Simulation summary

FeAl (space group P4/mmm) by r2SCAN => interband ε2 (0.5 eV) 37, interband ε2 (0.75 eV) 25, interband ε2 (1 eV) 25, interband ε2 (1.25 eV) 28, interband ε2 (1.5 eV) 18, interband ε2 (2 eV) 14
orthorhombic V<sub>2</sub>Si (space group Pnma) by r2SCAN => unscreened plasma energy of free electrons 3.29 eV, least unscreened plasma energy over polarisations 2.83 eV, lowest plasmon 21.21 eV, sunlight absorbed by an opaque piece 42 %, daylight through a 10 nm film 18 %, width of hyperbolic range 0.00 eV